amorphous Ga-Zn-O with Ga:Zn = 1:2, Ga atom (bonded to 4 O; 3.37 Å from the defect) at interstitial H (charge -1; as a hydroxyl; nearest metals Zn at 2.5 Å, Zn at 2.6 Å, Ga at 2.7 Å, Zn at 2.7 Å and Ga at 2.7 Å) by HSE06 on r2SCAN geometries (remark: such values missed their lab check; a learned potential made the glass; metals trap two of the electrons, and in HSE06 such forms are almost never as stable as charge +1; includes a lasting rearrangement of the glass) → quadrupole coupling C_Q of ⁷¹Ga -10.4 MHz
amorphous In-Ga-Zn oxide (In:Ga:Zn = 1:3:2), Ga atom (bonded to 5 O; to 6 O without the defect; 2.22 Å from the defect) at an O vacancy with one H 3.9 Å away (charge -1; as H on metal; the missing O was bonded to 2 Ga and 1 Zn; the metals nearest to the vacant site are Zn at 1.2 Å, Ga at 1.8 Å, Ga at 2.2 Å, Zn at 3.1 Å and Zn at 3.6 Å) by r²SCAN (remark: such values missed their lab check; a learned potential made the glass; metals trap two of the electrons, and in HSE06 such forms are almost never as stable as charge +1; includes a lasting rearrangement of the glass) → quadrupole coupling C_Q of ⁷¹Ga -10.9 MHz, field-gradient asymmetry η 0.67